First-principles data

r2SCAN+rVV10 run on rhombohedral B6PoO12 [R-3, #148] finished: shear modulus of elasticity = 23 GPa, elastic modulus = 54 GPa
DFT (r2SCAN) run on monoclinic Sr2Ga2O5 (strontium gallium oxide) [P21/c, #14], (001) slab finished: ionization potential = 4.8 eV
r2SCAN+rVV10 run on tetragonal CdInGaS4 (cadmium indium gallium sulfide) [I-4, #82] finished: bulk modulus B = 40 GPa
hybrid DFT (HSE06) run on monoclinic CuZnAl2GeSi2BN8 [P2, #3] finished: theoretical minimum vertical gap between the valence and conduction bands = 3.89 eV, theoretical band gap with SOC = 3.63 eV, mass per unit volume = 4.69 g/cm^3, decomposition energy (negative if stable) = 114 meV per atom
DFT (r2SCAN) run on tetragonal CaCdBe(SeO4)F4 [I-4m2, #119] finished: magnetization M = 0.0 μ_B/atom
r2SCAN+rVV10 run on Tl2S [Cmce] finished: enthalpy of formation = -0.4 eV atom⁻¹; vs measured: Tl2S (R-3): formation enthalpy -22.7 kcal/mol (298 K)
the study of adsorption in BEEF-vdW (on RPBE's structures) run on cubic antiperovskite Ni3ZnN(100) slab, slab: large finished: standard deviation of the hydrogen adsorption energy over the BEEF-vdW ensemble = 0.23 eV
r2SCAN+rVV10 run on monoclinic Ba12Ni2Bi5Te (barium nickel bismuth telluride) [Pm, #6] finished: mass per unit volume = 6.07 g/cm^3, decomposition energy (negative if stable) = 89 meV per atom, cohesive energy (E_coh) = 3.48 eV atom⁻¹, DOS(E_F) = 0.42 per eV per atom
G₀W₀@r2SCAN (with r2SCAN's spin-orbit coupling added) run on trigonal Ca3Ga3Ge2SbO14 [P321, #150] finished: theoretical direct QP gap (G₀W₀+SOC) = 6.00 eV, theoretical difference between the direct and fundamental band gaps (G0W0+SOC) = 0.10 eV
DFT (r2SCAN) run on monoclinic Mg13TeS12(10-4) slab [C2/m, #12] finished: surface energy σ = 0.5 J/m^2
DFT (r2SCAN) run on Pd4Te [P-421c] finished: theoretical E_gap = 0.0 eV
DFT (r2SCAN) run on hexagonal Na3BO3 (sodium orthoborate) [P63/m, #176], (0001) slab finished: surface energy σ = 0.4 J/m^2